Computed values

Within harmonic transition-state theory on r2SCAN+rVV10//rev-vdW-DF2, the elementary step CH2NH2* + * → CHNH2* + H* on Mo3Si(110) with Si termination (remark: the same calculation in rev-vdW-DF2 missed its lab check on barriers) is found to have a log10(kf/s⁻¹) at 200 °C of 3.3, a log10(kf/s⁻¹) at 300 °C of 4.9, a log10(kf/s⁻¹) at 400 °C of 6.1 and a log10 of the reverse rate coefficient in s⁻¹ per surface site at 300 °C, for unit coverages of the reacting species of 9.2.

Within harmonic transition-state theory on RPBE//rev-vdW-DF2, the loss of one H atom from adsorbed CH3CCHC(CH)O to the Mo(321) surface, leaving CH3CCHC(C)O* and H* is found to have a log10(kf/s⁻¹) at 200 °C of 10.4, a log10(kf/s⁻¹) at 300 °C of 10.9, a log10(kf/s⁻¹) at 400 °C of 11.2 and a log10 of the reverse rate coefficient in s⁻¹ per surface site at 300 °C, for unit coverages of the reacting species of 2.9.

Within harmonic transition-state theory on r2SCAN+rVV10//rev-vdW-DF2, the reaction SiHI* → SiI* + H* on Si-terminated C49-TiSi2(021) (axes a < c < b) (remark: the same calculation in rev-vdW-DF2 missed its lab check on barriers) is found to have a log10(kf/s⁻¹) at 200 °C of 9.9, a log10(kf/s⁻¹) at 300 °C of 10.5, a log10(kf/s⁻¹) at 400 °C of 10.9 and a log10 of the reverse rate coefficient in s⁻¹ per surface site at 300 °C, for unit coverages of the reacting species of 5.8.

Within harmonic transition-state theory on RPBE//rev-vdW-DF2, the elementary step CHNH* + * → CNH* + H* on RuAl(100) with Al termination is found to have a log10(kf/s⁻¹) at 200 °C of 0.8, a log10(kf/s⁻¹) at 300 °C of 2.8, a log10(kf/s⁻¹) at 400 °C of 4.3 and a log10 of the reverse rate coefficient in s⁻¹ per surface site at 300 °C, for unit coverages of the reacting species of 9.3.

Within harmonic transition-state theory on rev-vdW-DF2, the loss of one H atom from adsorbed CH3CH2CH2CH to the Ru(10-15) surface, leaving CH3CH2CH2C* and H* (remark: this method missed its lab check on barriers) is found to have a log10(kf/s⁻¹) at 200 °C of 12.8, a log10(kf/s⁻¹) at 300 °C of 12.9, a log10(kf/s⁻¹) at 400 °C of 13.0 and a log10 of the reverse rate coefficient in s⁻¹ per surface site at 300 °C, for unit coverages of the reacting species of 5.6.

CCHCHCO* dissociation into CHCHC* and CO* on Rh(111) was studied in harmonic transition-state theory on rev-vdW-DF2 (remark: this method missed its lab check on barriers), where its log10(kf/s⁻¹) at 200 °C equals 4.9, its log10(kf/s⁻¹) at 300 °C equals 6.5, its log10(kf/s⁻¹) at 400 °C equals 7.6 and its log10 of the reverse rate coefficient in s⁻¹ per surface site at 300 °C, for unit coverages of the reacting species equals 1.4.

Within harmonic transition-state theory on rev-vdW-DF2, the dissociation of adsorbed SiHI into adsorbed SiI and H on Ni/Si-terminated NiSi(010) (b < a < c setting) (remark: this method missed its lab check on barriers) is found to have a log10(kf/s⁻¹) at 200 °C of 9.4, a log10(kf/s⁻¹) at 300 °C of 10.1, a log10(kf/s⁻¹) at 400 °C of 10.6 and a log10 of the reverse rate coefficient in s⁻¹ per surface site at 300 °C, for unit coverages of the reacting species of 7.7.

Within harmonic transition-state theory on RPBE//rev-vdW-DF2, the reaction Mo(NH2)(HF)F2* → Mo(NH2)F2* + HF* on Mo/N-terminated β-Mo2N(001) is found to have a log10(kf/s⁻¹) at 200 °C of 12.0, a log10(kf/s⁻¹) at 300 °C of 12.1, a log10(kf/s⁻¹) at 400 °C of 12.2 and a log10 of the reverse rate coefficient in s⁻¹ per surface site at 300 °C, for unit coverages of the reacting species of 10.3.